{"compound": "RbPaWO₆", "space_group": "Imma", "method": "r²SCAN with spin–orbit coupling", "spin splitting of the valence band [meV]": 0.00, "spin-splitting coefficient αVB [eV Å]": 0.00, "spin splitting of the conduction band [meV]": 0.00, "coefficient α of the linear-in-k spin splitting in the conduction band [eV Å]": 0.00}
{"compound": "ordered Ba₀.₂₅Ca₀.₇₅Se", "space_group": "P4/mmm", "method": "r²SCAN with spin–orbit coupling", "spin splitting of the valence band [meV]": 0.00, "spin-splitting coefficient αVB [eV Å]": 0.00, "spin splitting of the conduction band [meV]": 0.00, "coefficient α of the linear-in-k spin splitting in the conduction band [eV Å]": 0.00}
{"compound": "GaSbO₄ (gallium antimonate)", "space_group": "Cmmm", "method": "r²SCAN with spin–orbit coupling", "spin splitting of the valence band [meV]": 0.00, "spin-splitting coefficient αVB [eV Å]": 0.00, "spin splitting of the conduction band [meV]": 0.00, "coefficient α of the linear-in-k spin splitting in the conduction band [eV Å]": 0.00}
{"compound": "LiAgO₂", "space_group": "P4₂/mmc", "method": "r²SCAN with spin–orbit coupling", "spin splitting of the valence band [meV]": 0.00, "spin-splitting coefficient αVB [eV Å]": 0.00, "spin splitting of the conduction band [meV]": 0.00, "coefficient α of the linear-in-k spin splitting in the conduction band [eV Å]": 0.00}